Calculated properties

With DFT (r2SCAN), we obtain for TlCaP3O9 (P-6c2) a 6s orbital population per Tl atom (occupied states) of 2.0, a mean energy of the filled thallium 6s states measured from the valence band edge of -2.11 eV, a 6p orbital population per Tl atom (occupied states) of 0.4, a mean energy of the filled thallium 6p states measured from the valence band edge of -3.30 eV, a 3p orbital population per P atom (occupied states) of 1.1 and a mean energy of the filled phosphorus 3p states measured from the valence band edge of -6.06 eV. Calculations on Pb2Nb2O3(SeO3)4 (C2/c) with DFT (r2SCAN) yield a 4p orbital population per Se atom (occupied states) of 2.1, a mean energy of the filled selenium 4p states measured from the valence band edge of -4.96 eV, a 2p orbital population per O atom (occupied states) of 4.8 and a mean energy of the filled oxygen 2p states measured from the valence band edge of -2.82 eV.